Calculated properties

| compound | symmetry | case | functional | remark | result |
|---|---|---|---|---|---|
| silicon carbide | F-43m, No. 216 | carbon recoil atom, E_recoil = 20.6 eV, single run, T = 0 K, N = 184 atoms, CN = 4 (Si), PKA direction [0.17 -1 0.01], 48° off the PKA→Si bond vector, impact parameter b = 0.7 Å to C 4.3 Å ahead | RPBE on r2SCAN geometries | not checked against measurements | excess potential energy ΔE_pot over the pristine lattice at the trajectory's highest-energy snapshot 17.16 eV |
| Si | Fd-3m | recoiling Si atom, bonded to 4 Si, 144-atom cell at 0 K, kicked along [0.72 1 0.27], 24° from pointing at a bonded neighbour, on a line that passes 1.0 Å from the Si atom 2.1 Å ahead, one trajectory after a recoil of 20.6 eV | r2SCAN molecular dynamics | - | potential energy relative to the perfect crystal at 3.82 fs 1.75 eV; potential energy relative to the perfect crystal at 4.81 fs 2.87 eV; potential energy relative to the perfect crystal at 8.03 fs 7.53 eV; potential energy relative to the perfect crystal at 12.13 fs 8.03 eV; potential energy relative to the perfect crystal at 16.86 fs 5.27 eV; potential energy relative to the perfect crystal at 24.34 fs 6.96 eV |
| alumina | - | oxygen recoil atom, corundum phase, 190 atoms, 0 K, one run, recoil atom 4-fold coordinated by Al, initial kinetic energy 56.3 eV, directed at ≈3° to [10-10] and 39° to the vector toward a coordinating atom, along a line passing 0.2 Å from the O atom 2.9 Å in front | RPBE on r2SCAN geometries | not checked against measurements | excess potential energy ΔE_pot over the pristine lattice at the trajectory's highest-energy snapshot 39.39 eV |
| aluminum nitride | P6₃mc, No. 186 | nitrogen recoil atom, wurtzite lattice, 4 Al nearest neighbours, simulation cell of 192 atoms at 0 K, initial velocity at roughly 3° to [11-20] and 38° to the direction towards a bonded neighbour, along a line passing 0.2 Å from the N atom 3.1 Å in front, a single 20.6 eV recoil event | r2SCAN | not checked against measurements | excess potential energy ΔE_pot over the pristine lattice at the trajectory's highest-energy snapshot 17.00 eV |
| hafnium oxide | - | oxygen recoil atom, monoclinic baddeleyite, a < b < c, β = 99°, PKA site CN = 4 (Hf), N = 192 atoms, T = 0 K, recoil angle ≈ 3° to [-100] and 43° to a bonded neighbor's direction, O atom 2.2 Å ahead at impact parameter 1.2 Å, E_PKA = 20.6 eV, one MD run | r2SCAN molecular dynamics | may be off, as a trajectory didn't conserve energy well | potential energy relative to the perfect crystal at 2.88 fs 1.49 eV; potential energy relative to the perfect crystal at 3.62 fs 2.44 eV; potential energy relative to the perfect crystal at 5.99 fs 6.59 eV; potential energy relative to the perfect crystal at 8.77 fs 10.01 eV; potential energy relative to the perfect crystal at 13.15 fs 9.43 eV; potential energy relative to the perfect crystal at 19.08 fs 10.90 eV |
| silicon nitride | - | nitrogen recoil atom, beta-Si₃N₄, struck atom on a threefold rotation axis, 3 bonds to Si, box of 182 atoms at 0 K, initial kinetic energy 32.6 eV directed at approx. 3° to [11-20], 22° from the vector to a bonded atom, N atom 4.8 Å ahead and 0.2 Å off the recoil line, single simulation | r2SCAN molecular dynamics | - | potential energy relative to the perfect crystal at 2.66 fs 8.73 eV; potential energy relative to the perfect crystal at 3.75 fs 16.41 eV; potential energy relative to the perfect crystal at 5.65 fs 14.75 eV; potential energy relative to the perfect crystal at 8.23 fs 8.01 eV; potential energy relative to the perfect crystal at 11.82 fs 12.64 eV; potential energy relative to the perfect crystal at 18.07 fs 13.16 eV |
| SiGe | F-43m | recoiling Ge atom, bonded to 4 Si, 144-atom cell at 0 K, kicked about 3° off [110], 33° from pointing at a bonded neighbour, on a line that passes 0.2 Å from the Ge atom 3.9 Å ahead, one trajectory after a recoil of 27.1 eV | RPBE on r2SCAN geometries | not checked against measurements | excess potential energy ΔE_pot over the pristine lattice at the trajectory's highest-energy snapshot 19.18 eV |
| silica | - | oxygen recoil atom, α-quartz phase, one run, 35.7 eV primary knock-on atom with 2 bonds to Si, 180 atoms, T = 0 K, initial velocity along [-0.37 -0.63 1 -0.83] at 23° to one of its bond vectors, aimed 0.6 Å off the Si atom 1.5 Å ahead | HSE06 on r2SCAN geometries | not checked against measurements | excess potential energy ΔE_pot over the pristine lattice at the trajectory's highest-energy snapshot 26.37 eV |
| magnesium oxide | Fm-3m, No. 225 | oxygen recoil atom, 184-atom simulation box at 0 K, one trajectory at recoil energy 42.8 eV, 6 bonded Mg neighbours, knock-on along [0.2 -0.44 1] at 26° to the direction towards one of them, Mg atom 4.6 Å forward along the recoil axis and 0.8 Å off it | r2SCAN molecular dynamics | - | potential energy relative to the perfect crystal at 2.48 fs 2.53 eV; potential energy relative to the perfect crystal at 3.98 fs 8.31 eV; potential energy relative to the perfect crystal at 5.54 fs 16.40 eV; potential energy relative to the perfect crystal at 8.63 fs 13.80 eV; potential energy relative to the perfect crystal at 12.36 fs 14.65 eV; potential energy relative to the perfect crystal at 18.88 fs 21.52 eV |
| carbon | Fd-3m, No. 227 | carbon recoil atom, individual trajectory, 184-atom cell, T = 0 K, struck atom bound to 4 C atoms and given 32.6 eV of kinetic energy, directed about 3° from [-1-1-1] and 69° from the direction of a bonding partner, C atom 4.6 Å forward along the recoil axis at a lateral offset of 0.2 Å | r2SCAN | not checked against measurements | excess potential energy ΔE_pot over the pristine lattice at the trajectory's highest-energy snapshot 27.68 eV |
| germanium | Fd-3m, No. 227 | germanium recoil atom, 144-atom simulation box at 0 K, one trajectory at recoil energy 14.3 eV, 4 bonded Ge neighbours, knock-on along [-1 -0.32 -0.49] at 54° to the direction towards one of them, Ge atom 4.7 Å forward along the recoil axis and 0.6 Å off it | r2SCAN molecular dynamics | - | potential energy relative to the perfect crystal at 58.34 fs 8.99 eV; potential energy relative to the perfect crystal at 91.8 fs 8.98 eV; potential energy relative to the perfect crystal at 133.47 fs 11.80 eV; potential energy relative to the perfect crystal at 200.97 fs 11.48 eV; potential energy relative to the perfect crystal at 298.44 fs 9.63 eV; potential energy relative to the perfect crystal at 447.39 fs 10.21 eV |
| tungsten disulfide | - | sulfur recoil atom, 2H polytype, bonded to 3 W, 150-atom cell at 0 K, at r2SCAN+rVV10's lattice, kicked about 3° off the line of one of its bonds, away from that neighbour, 98° from pointing at a bonded neighbour, 133° from the c axis, on a line that passes 0.3 Å from the S atom 4.8 Å ahead, one trajectory after a recoil of 9.95 eV | r2SCAN molecular dynamics | - | potential energy relative to the perfect crystal at 442.77 fs 7.76 eV; potential energy relative to the perfect crystal at 665.71 fs 7.57 eV |